Computed values

VReBr₆ in P3̄1m by r2SCAN+U+rVV10 -> largest site-resolved magnetic moment 2.35 μ_B, magnetic polarization J 0.00 T, energy change from FM to the most stable non-FM ordering -158 meV per magnetic atom